Q: What does PBEsol give for MoN₂Ta [P6̄m2, hexagonal]?
A: The resistivity times mean free path, ρλ (mean over directions) is 8.675 10⁻¹⁶ Ω m², the resistivity times mean free path, ρλ (in the basal plane) is 9.109 10⁻¹⁶ Ω m², the resistivity times mean free path, ρλ (along c) is 7.919 10⁻¹⁶ Ω m², the Poisson's ratio (Hill average) is 0.268, the longitudinal speed of sound in a polycrystal is 7.165 km/s and the transverse speed of sound in a polycrystal is 4.032 km/s.

Task: estimate the r2SCAN result for NWZr [P3m1, trigonal].
Answer: resistivity times mean free path, ρλ (mean over directions) 13.14 10⁻¹⁶ Ω m², resistivity times mean free path, ρλ (in the basal plane) 13.63 10⁻¹⁶ Ω m², resistivity times mean free path, ρλ (along c) 12.27 10⁻¹⁶ Ω m², Poisson's ratio (Hill average) 0.286, longitudinal speed of sound in a polycrystal 5.963 km/s and transverse speed of sound in a polycrystal 3.263 km/s

Q: What does PBEsol give for CoPtNiAl3 [P4mm] (on the lattice of IrPtNiAl3)?
A: The resistivity times mean free path, ρλ (mean over directions) is 10.56 10⁻¹⁶ Ω m², the resistivity times mean free path, ρλ (in the basal plane) is 9.559 10⁻¹⁶ Ω m² and the resistivity times mean free path, ρλ (along c) is 13.38 10⁻¹⁶ Ω m².

Q: What does PBEsol give for C₂VW [P4̄m2, tetragonal]?
A: The resistivity times mean free path, ρλ (mean over directions) is 9.148 10⁻¹⁶ Ω m², the resistivity times mean free path, ρλ (in the basal plane) is 8.996 10⁻¹⁶ Ω m², the resistivity times mean free path, ρλ (along c) is 9.468 10⁻¹⁶ Ω m², the Poisson's ratio (Hill average) is 0.390, the longitudinal speed of sound in a polycrystal is 5.955 km/s and the transverse speed of sound in a polycrystal is 2.532 km/s.

Q: What does PBEsol give for TaIr2Al [P4/mmm]?
A: The resistivity times mean free path, ρλ (mean over directions) is 8.978 10⁻¹⁶ Ω m², the resistivity times mean free path, ρλ (in the basal plane) is 8.658 10⁻¹⁶ Ω m², the resistivity times mean free path, ρλ (along c) is 9.695 10⁻¹⁶ Ω m², the Poisson's ratio (Hill average) is 0.276, the longitudinal speed of sound in a polycrystal is 5.231 km/s and the transverse speed of sound in a polycrystal is 2.908 km/s.

Q: What does PBEsol give for CuIr [P6̄m2, hexagonal]?
A: The resistivity times mean free path, ρλ (mean over directions) is 6.391 10⁻¹⁶ Ω m², the resistivity times mean free path, ρλ (in the basal plane) is 5.924 10⁻¹⁶ Ω m², the resistivity times mean free path, ρλ (along c) is 7.590 10⁻¹⁶ Ω m², the Poisson's ratio (Hill average) is 0.339, the longitudinal speed of sound in a polycrystal is 4.921 km/s and the transverse speed of sound in a polycrystal is 2.429 km/s.

Q: What does r2SCAN give for TiMo2 [P-3m1]?
A: The resistivity times mean free path, ρλ (mean over directions) is 7.009 10⁻¹⁶ Ω m², the resistivity times mean free path, ρλ (in the basal plane) is 6.859 10⁻¹⁶ Ω m², the resistivity times mean free path, ρλ (along c) is 7.330 10⁻¹⁶ Ω m², the Poisson's ratio (Hill average) is 0.348, the longitudinal speed of sound in a polycrystal is 5.976 km/s and the transverse speed of sound in a polycrystal is 2.884 km/s.

Task: estimate the PBEsol result for SrCdSi [P-6m2].
Answer: resistivity times mean free path, ρλ (mean over directions) 26.23 10⁻¹⁶ Ω m², resistivity times mean free path, ρλ (in the basal plane) 24.24 10⁻¹⁶ Ω m², resistivity times mean free path, ρλ (along c) 31.35 10⁻¹⁶ Ω m², Poisson's ratio (Hill average) 0.239, longitudinal speed of sound in a polycrystal 4.265 km/s and transverse speed of sound in a polycrystal 2.496 km/s

Task: estimate the PBEsol result for MoN₂Zr [P6̄m2, hexagonal].
Answer: resistivity times mean free path, ρλ (mean over directions) 13.38 10⁻¹⁶ Ω m², resistivity times mean free path, ρλ (in the basal plane) 12.21 10⁻¹⁶ Ω m², resistivity times mean free path, ρλ (along c) 16.56 10⁻¹⁶ Ω m², Poisson's ratio (Hill average) 0.304, longitudinal speed of sound in a polycrystal 7.639 km/s and transverse speed of sound in a polycrystal 4.054 km/s

Task: estimate the PBEsol result for Al₂RhTi [P6̄m2, hexagonal].
Answer: resistivity times mean free path, ρλ (mean over directions) 9.279 10⁻¹⁶ Ω m², resistivity times mean free path, ρλ (in the basal plane) 7.996 10⁻¹⁶ Ω m², resistivity times mean free path, ρλ (along c) 13.66 10⁻¹⁶ Ω m², Poisson's ratio (Hill average) 0.269, longitudinal speed of sound in a polycrystal 6.506 km/s and transverse speed of sound in a polycrystal 3.659 km/s

Q: What does PBEsol give for C₂NbSi [R3m, rhombohedral]?
A: The resistivity times mean free path, ρλ (mean over directions) is 13.85 10⁻¹⁶ Ω m², the resistivity times mean free path, ρλ (in the basal plane) is 14.76 10⁻¹⁶ Ω m², the resistivity times mean free path, ρλ (along c) is 12.33 10⁻¹⁶ Ω m², the Poisson's ratio (Hill average) is 0.328, the longitudinal speed of sound in a polycrystal is 7.845 km/s and the transverse speed of sound in a polycrystal is 3.973 km/s.

Q: What does PBEsol give for N₂VW [P6̄m2, hexagonal]?
A: The resistivity times mean free path, ρλ (mean over directions) is 8.066 10⁻¹⁶ Ω m², the resistivity times mean free path, ρλ (in the basal plane) is 8.618 10⁻¹⁶ Ω m², the resistivity times mean free path, ρλ (along c) is 7.151 10⁻¹⁶ Ω m², the Poisson's ratio (Hill average) is 0.231, the longitudinal speed of sound in a polycrystal is 7.732 km/s and the transverse speed of sound in a polycrystal is 4.575 km/s.

Task: estimate the r2SCAN result for HfTiGe2 [P4/mmm].
Answer: resistivity times mean free path, ρλ (mean over directions) 34.67 10⁻¹⁶ Ω m², resistivity times mean free path, ρλ (in the basal plane) 34.99 10⁻¹⁶ Ω m², resistivity times mean free path, ρλ (along c) 34.06 10⁻¹⁶ Ω m² and Poisson's ratio (Hill average) 0.323

Task: estimate the PBE result for B32 GaLi.
Answer: resistivity times mean free path, ρλ (mean over directions) 40.29 10⁻¹⁶ Ω m²

Q: What does PBEsol give for C₂NbTa [P6̄m2, hexagonal]?
A: The resistivity times mean free path, ρλ (mean over directions) is 7.106 10⁻¹⁶ Ω m², the resistivity times mean free path, ρλ (in the basal plane) is 6.223 10⁻¹⁶ Ω m², the resistivity times mean free path, ρλ (along c) is 9.923 10⁻¹⁶ Ω m², the Poisson's ratio (Hill average) is 0.316, the longitudinal speed of sound in a polycrystal is 6.527 km/s and the transverse speed of sound in a polycrystal is 3.385 km/s.